Calculated properties

With PBE, we obtain for a (100)-oriented surface of Al<sub>2</sub>CoCuRu<sub>2</sub> (Cmmm, No. 65) (d<sub>slab</sub> = 8.2 Å) a surface energy σ of 2.12 J/m².